1. YBiO3 [C2/c], at 600 kelvin: r2SCAN meta-GGA median mean free path of heat-carrying phonons 4.3 nm, median heat-carrier speed 1.7 km s⁻¹, κ-weighted median phonon relaxation time 3.6 ps
2. MgMn3O7 [R-3], at 600 kelvin: r²SCAN+U median group velocity of heat-carrying phonons along the direction of highest thermal conductivity 4.0 km s⁻¹, κ-weighted median phonon lifetime for transport along the most conductive direction 10 ps
3. Ba2SrTe3 [P-3m1], at 300 kelvin: r²SCAN+rVV10 wavenumber below which vibrational modes carry 50% of the heat current 52 cm^-1, wavenumber below which vibrational modes carry 90% of the heat current 88 cm^-1
4. Sr4Bi6O19 [I23]: HSE06 + spin-orbit coupling intrinsic σ/τ at 900 K 0.0014 ×10¹⁸ per Ω m s